{"formula": "atomic Cl adsorbed on Rh(211)", "xc": "rev-vdW-DF2", "remark": "this method missed its lab check on binding energies", "ΔG_ads (harmonic approximation, 200 °C, 10 Pa) [eV]": -2.89, "ΔG_ads (harmonic approximation, 300 °C, 10 Pa) [eV]": -2.69, "ΔG_ads (harmonic approximation, 400 °C, 10 Pa) [eV]": -2.48}
{"formula": "regular Si-O bond near the interface of HfO2/SiO2 on Si0.75Ge0.25(001) strained to Si", "case": "0.5 Å into the amorphous SiO2 from interface 1, the upper (001) face of Si0.75Ge0.25 against SiO2, total charge 0, reaction: Si-O + NH3 → Si-NH2 + H-O", "xc": "HISS", "remark": "one path at one site in one model; may include a change elsewhere in the stack; the products have a lower arrangement; not checked against measurements", "E_FS − E(site⁰) − E(NH3, gas) [eV]": 0.62}
{"formula": "β-Ga2O3", "case": "point defect Cu_Ga, charge 0, spin 1, on the Ga site with 6 O at a mean 2.00 Å, about Cs symmetry, nucleus: Cu with 6 O at 1.94 to 2.05 Å, part of the defect and with the most spin", "xc": "DD-PBE0 on HSE06 geometries", "remark": "transition-metal guests' couplings missed their lab check; the orbital term is left out, and may be large", "dipolar ⁶³Cu hyperfine coupling A_dip (A∥ = A_iso + 2A_dip) [MHz]": -14.8}
{"formula": "silicon (001) (clean, 2x1 reconstruction)", "case": "band of the bend of SiH bonded to Ge and two Si (2 modes per cell) at the reacting site after the step SiH3CH3(g) → SiH2CH3* + H* (at the two atoms of one dimer (bare Si and bare Ge)), 2.4 nm² supercell", "xc": "r2SCAN+rVV10", "remark": "the product may have lower forms", "mean harmonic wavenumber weighted by IR intensity [cm-1]": 618, "harmonic frequency with H replaced by D [cm-1]": 459}
{"formula": "amorphous indium gallium zinc oxide with an atomic ratio of In:Ga:Zn = 1:1:2", "case": "O atom (of those within 4 Å) whose 1s level changes most at an O vacancy (charge +2)", "xc": "r2SCAN ΔSCF", "remark": "not checked against measurements; a learned potential made the glass; without the cell's charged background, about 0.2 eV higher per unit of positive charge; some sites aren't minima in HSE06; most sites include a lasting rearrangement of the glass", "O 1s core-level shift (CLS) averaged over 19 sites and referenced to the mean O binding energy in the defect-free film [eV]": 0.26, "lowest of 19 site-resolved oxygen 1s binding-energy shifts, with the oxygen mean in the defect-free film taken as zero [eV]": -0.94, "E_b(O 1s, highest of 19 sites) − E_b(O 1s, defect-free film mean) [eV]": 1.07, "average O 1s BE shift for the 3 sites with 1 Ga and 3 Zn nearest neighbors (vs. the O mean in the defect-free film) [eV]": 0.88, "O 1s XPS binding-energy shift from the element's average in the defect-free film (mean over the 5 sites with a bonding environment of 1 In, 1 Ga and 2 Zn) [eV]": 0.30}
{"formula": "Si2CN4", "sg": "Aea2", "case": "point defect Mg_Si", "xc": "HSE06", "full width at half maximum of the emission band at 300 K for electron capture at charge -1 [eV]": 0.78}
{"formula": "WC", "sg": "P-6m2", "case": "interstitial Mn (Mn_i) diffusion", "xc": "PBEsol on r2SCAN geometries", "remark": "not checked against measurements", "migration barrier within the (001) plane [eV]": 2.77, "upper bound on the migration barrier for three-dimensional diffusion [eV]": 4.40, "formation energy of the highest transition state for Mn migration, referenced to bulk Mn [eV]": 9.29}
{"formula": "α-quartz SiO2", "sg": "P3221", "case": "point defect Mg_Si, total spin moment of 0 μB in the 0 charge state and 1 μB in the -1 charge state", "xc": "HSE06", "remark": "it has rearranged away from the named sites; a lower electronic state was found; such values missed their lab check", "lattice relaxation energy in charge state 0, starting from the relaxed structure of charge state -1 [eV]": 2.18, "lattice relaxation energy in charge state -1, starting from the relaxed structure of charge state 0 [eV]": 5.64}
{"formula": "clean Mo(110)", "case": "C atom (in C8H10O2Ru; bonded to 2 H, C and Ru; one of 2 alike) of the adsorbed product of the step Ru(dmbd)(CO)3 → Ru(dmbd)(CO)2* + CO* (dmbd = 2,3-dimethylbutadiene), at a coverage of 0.89/nm²", "xc": "PBEsol ΔSCF on r2SCAN+rVV10 geometries", "remark": "not checked against measurements; the product may have lower forms", "core-level C 1s binding-energy shift (relative to C bonded to 2 H, C and Ru in gaseous Ru(dmbd)(CO)3, after adding the adsorbate-free surface's work function) [eV]": -1.49}
{"formula": "aqueous Si–N cleavage of the Si(NH2)2F-NHSiH3 cluster model of SiN_x with water as the reactant and H2SO4 as the promoter", "case": "associative mechanism, 3 additional explicit waters, preformed etchant complex at 1 mol/L", "xc": "r2SCAN-D4/SMD//B3LYP-D4", "remark": "this method missed its lab check", "G_rel of the 4th intermediate (adduct, 25 °C, separated reactants as reference) [kJ mol⁻¹]": -69.2, "G_rel of the fifth TS (2 H transfers) at 25 °C, referenced to the free reactants [kJ mol⁻¹]": -64.0, "ΔG for forming the fifth intermediate, an adduct, from the separate reactants at 25 °C [kJ mol⁻¹]": -113.7, "TS6 Gibbs energy vs. free reactants (Si-O bond rupture, 25 °C) [kJ mol⁻¹]": -43.9, "Gibbs free energy of intermediate 6 (adduct) relative to the separated reactants at 25 °C [kJ mol⁻¹]": -59.6, "Gibbs energy of the seventh transition state relative to the separated reactants (Si-O forms, 25 °C) [kJ/mol]": -43.4}
{"formula": "low-density a-InGaZnO4 (ρ = 4.75 g/cm³)", "case": "O atom (bonded to 2 In and 1 Zn; 2.90 Å from the defect) at interstitial H (charge -1; as H on metal; nearest metals Zn at 1.6 Å, In at 2.1 Å, Zn at 2.1 Å, Ga at 3.0 Å and In at 3.2 Å)", "xc": "HSE06 on r2SCAN geometries", "remark": "such values missed their lab check; a learned potential made the glass; usually not the lowest form at this charge", "¹⁷O C_Q [MHz]": -5.78}
{"formula": "amorphous indium gallium zinc oxide with an atomic ratio of In:Ga:Zn = 2:2:1", "case": "Ga atom (bonded to 4 O at 1.83 to 1.92 Å), pristine structure from quench run 8", "xc": "LAK on r2SCAN geometries", "remark": "such values missed their lab check; a learned potential made the glass", "⁷¹Ga quadrupolar coupling constant C_Q [MHz]": -14.6}
{"formula": "gaseous SiF2(NEt2)⁺", "case": "cation of: (diethylamido)difluorosilicon", "xc": "ωB97M-V//ωB97X-D3(BJ)", "multiplicity of the electronic ground state": 1}
{"formula": "HF2⁻-induced splitting of GeHF2-SiH3 (SiGe model cluster) at its Ge–Si bond under aqueous conditions", "case": "3 extra explicit H2O, [etchant] = 1 M, associative alternative to the lowest pathway found", "xc": "r2SCAN-D4/SMD//B3LYP-D4", "remark": "this method missed its lab check; rough, as a constrained structure stands in for a saddle; ωB97M-V's barriers for Ge and SiGe are far above those from measured etch rates", "maximum Gibbs energy rise from the reactants or any minimum to a later transition state at 25 °C [kJ mol⁻¹]": 128.1}
{"formula": "monoclinic HfO2", "case": "point defect Pb_Hf, total spin moment of 1 μB in the -1 charge state and 0 μB in the -2 charge state", "xc": "HISS", "remark": "one charge is never the lowest (negative U)", "offset ΔQ of the potential energy curve minima for charge states -1 and -2 [amu^½ Å]": 1.78, "largest single-atom relaxation between charge states -1 and -2 [Å]": 0.15}
{"formula": "otherwise H-covered AlN(0001)", "case": "reaction GaCH3(g) + NH2* → NH(GaH(CH3))* (insertion in a surface bond) at a surface Al atom, H on three top atoms in four, a neighbouring Al bears H, 1.00 nm² cell", "xc": "rev-vdW-DF2//r2SCAN+rVV10", "remark": "not checked against measurements; a higher saddle may lie on the way; the surface rearranged as it relaxed", "energy of the transition state above the separated reactants [eV]": 0.20, "reverse barrier height E_b,rev [eV]": 2.03}